Q: What does r²SCAN give for HfTiN in C2/m?
A: The N(E_F) with SOC is 0.78 per eV per atom and the cohesive energy E_c including the spin-orbit interaction is 6.53 eV per atom.

Task: estimate the r²SCAN result for HfZrMoPt in P4mm.
Answer: N(E_F) with SOC 0.65 per eV per atom

Q: What does r²SCAN give for Pt9Si2Sb in P4/mmm?
A: The N(E_F) with SOC is 0.41 per eV per atom.

Task: estimate the r²SCAN result for NbPt3Al2 in P4/mmm.
Answer: N(E_F) with SOC 0.46 per eV per atom and cohesive energy E_c including the spin-orbit interaction 5.71 eV per atom

Q: What does r²SCAN give for In3GaSn3 in P-1?
A: The N(E_F) with SOC is 0.47 per eV per atom.

Task: estimate the r²SCAN result for AlIr2O6 in P321.
Answer: N(E_F) with SOC 0.39 per eV per atom and cohesive energy E_c including the spin-orbit interaction 5.26 eV per atom

Q: What does r²SCAN give for Ti2FeCoPt2Al2 in P-4m2?
A: The N(E_F) with SOC is 0.35 per eV per atom and the cohesive energy E_c including the spin-orbit interaction is 5.32 eV per atom.

Q: What does r²SCAN give for Cs4Pa3O10 in I4/mmm?
A: The N(E_F) with SOC is 0.25 per eV per atom.

Task: estimate the r²SCAN result for SrIrAs2 in Cmcm.
Answer: N(E_F) with SOC 0.39 per eV per atom

Task: estimate the r²SCAN result for Mg2In3Bi in P-1.
Answer: N(E_F) with SOC 0.36 per eV per atom

Q: What does r2SCAN+rVV10 give for KNiUSe3 in Cmcm?
A: The N(E_F) with SOC is 0.38 per eV per atom.

Q: What does r²SCAN give for LaYPtAg in F-43m?
A: The N(E_F) with SOC is 0.67 per eV per atom.

Task: estimate the r²SCAN result for Y2RhIr in P4/mmm.
Answer: N(E_F) with SOC 0.31 per eV per atom and cohesive energy E_c including the spin-orbit interaction 5.81 eV per atom

Task: estimate the r²SCAN result for YMgPt4Al2 in R-3m.
Answer: N(E_F) with SOC 0.47 per eV per atom and cohesive energy E_c including the spin-orbit interaction 5.25 eV per atom

Q: What does r²SCAN give for Mg16AuAl12 in Cm?
A: The N(E_F) with SOC is 0.35 per eV per atom.

Q: What does r²SCAN give for Ca4Pt2Ag in R-3m?
A: The N(E_F) with SOC is 0.39 per eV per atom.

Q: What does r²SCAN give for Pt4Zn in I4/m?
A: The N(E_F) with SOC is 0.91 per eV per atom and the cohesive energy E_c including the spin-orbit interaction is 4.66 eV per atom.

Q: What does r²SCAN give for TiAuIn2 in P4/mmm?
A: The N(E_F) with SOC is 0.53 per eV per atom.

Task: estimate the r²SCAN result for ThPa2Fe in Cmcm.
Answer: N(E_F) with SOC 1.15 per eV per atom

Q: What does r²SCAN give for VSnSb in Fddd?
A: The N(E_F) with SOC is 0.43 per eV per atom.

Q: What does r²SCAN give for LaRh2IrAl4 in R-3m?
A: The N(E_F) with SOC is 0.35 per eV per atom and the cohesive energy E_c including the spin-orbit interaction is 5.30 eV per atom.

Task: estimate the r²SCAN result for La2RuSn4 in Amm2.
Answer: N(E_F) with SOC 0.70 per eV per atom

Task: estimate the r²SCAN result for YAu4Sn in P6/mmm.
Answer: N(E_F) with SOC 0.41 per eV per atom

Q: What does r²SCAN give for Zr5AuIn4 in P4/mmm?
A: The N(E_F) with SOC is 0.56 per eV per atom.

Task: estimate the r²SCAN result for TaNb2W3 in P4/mmm.
Answer: N(E_F) with SOC 0.67 per eV per atom and cohesive energy E_c including the spin-orbit interaction 7.22 eV per atom

Q: What does r²SCAN give for Ca3Ir4Ge4 in I-43m?
A: The N(E_F) with SOC is 0.58 per eV per atom.

Q: What does r²SCAN give for Y5Pt3 in P6_3/mcm?
A: The N(E_F) with SOC is 0.92 per eV per atom and the cohesive energy E_c including the spin-orbit interaction is 5.52 eV per atom.

Q: What does r²SCAN give for Pt3Ga2S2 in R-3m?
A: The N(E_F) with SOC is 0.26 per eV per atom.

Q: What does r²SCAN give for TiAuZn in P-6m2?
A: The N(E_F) with SOC is 0.57 per eV per atom.

Task: estimate the r²SCAN result for TaFeRu2 in Fm-3m.
Answer: N(E_F) with SOC 0.24 per eV per atom and cohesive energy E_c including the spin-orbit interaction 6.40 eV per atom

Task: estimate the r²SCAN result for La7Pt2In2 in Imm2.
Answer: N(E_F) with SOC 0.98 per eV per atom

Task: estimate the r²SCAN result for MnIr2Te6 in C2/m.
Answer: N(E_F) with SOC 0.39 per eV per atom